Experimentally, HfSiO4 (I41/a) has a density of 7.76 g/cm³ (scheelite type) and a = 4.719, c = 10.433 Å (scheelite type).
Q: What does DFT (r2SCAN) give for scheelite-type HfSiO4 (space group I41/a)?
A: The ρ_calc is 7.712 g/cm³, the mean nearest-neighbour (NN) spacing is 1.730 Å, the cell parameter a is 4.720 Å and the avg. NN distance at the Hf site (8 neighbors) is 2.194 Å.

Q: What does DFT-PBEsol give for Ge2Si (space group I-4m2) (under +3% shear between [001] and [110])?
A: The calculated VBM–CBM gap is 0.28 eV.